Computed values

* Cd$_3$Ge$_3$STe$_5$ in No. 47: GGA-PBE density 6.380 g/cm^3, mean nearest-neighbour distance 2.933 Å, a-axis length 4.213 Å, b lattice parameter 5.946 Å, c-axis lattice parameter 12.73 Å, Ge-site bond length averaged over the 6 nearest neighbours 2.985 Å